DFT results

We ran DFT (r2SCAN) on Mn3Fe2Co2 intermetallic (space group Fmmm, no. 69) (under an applied pressure of 6 GPa) (remark: doubtful: the run may have ended in a false, metastable or unconverged electronic or spin state) and found that its average volume per atom is 11 Å3/atom.